Computed values

RPBE//r2SCAN+rVV10 gives the etch step (*O)SiF3 + HF(g) + HF(g) → *OH + HF(g) + SiF4(g) (HF breaking the last Si-O back bond, with a second HF as the proton's relay; once the site has reacted with 1 HF) on α-quartz SiO₂(0001) with a surface F density of 9.7 nm⁻² (A_cell = 1.44 nm²) (remark: r2SCAN+rVV10 missed its lab check on barriers; a higher saddle may lie on the way; a lower adsorbed state, with the proton already passed, may exist; the saddle covers only a later part of the step) an activation energy from the adsorbed state of 2.05 eV.
rev-vdW-DF2//r2SCAN+rVV10 gives the reaction Si3H8(g) → SiH(SiH3)2* + H* (dissociative adsorption) at the two atoms of one dimer (bare Si and bare Si) on 2×1-reconstructed Si(001) with all other surface sites terminated by Cl (A_cell = 2.36 nm²) (remark: r2SCAN+rVV10 missed its lab check on barriers) an activation energy from the adsorbed state of 0.25 eV, an ETS relative to the separated reactants of -0.55 eV, a barrier ΔE‡ to the back reaction of 1.85 eV and an overall energy barrier (largest rise from any state to a subsequent one) of 0.25 eV.
r2SCAN+rVV10 gives the etch step F2(g) → F (on its neighbour Si and a further Si) + F (on its neighbour Si), with the surface's Si-Si parted (the first reaction of F2 near the Ge-Si dimer bond of (*Si)2(*SiF)GeF) on Si₀.₅Ge₀.₅(100) (2×1) reconstruction with one F on each atom of the dimers (four-coordinate germanium site, initial bond distances 1.74 Å to fluorine and 2.40, 2.41 and 2.46 Å to silicon, 1.22 nm² cell) (remark: this method missed its lab check on barriers; another bond may react more easily; one random arrangement of the alloy; the saddle may be that of another motion) an activation energy from the adsorbed state of 0.04 eV, a TS energy relative to separated reactants of -0.17 eV, an activation barrier in the reverse direction of 6.21 eV and an overall barrier (largest rise from any state to a later one) of 0.04 eV.